First-principles data

With HSE06, we obtain for MgTaO<sub>2</sub> [C2/m] a density of states within about 0.2 eV of the Fermi level of 0.161 states/eV per atom and a mean Fermi velocity of 9.188 10⁵ m/s. With vdW-DF2, we obtain for TaRh<sub>3</sub>B [Pm-3m] a volume of 14.8 Å³ per atom.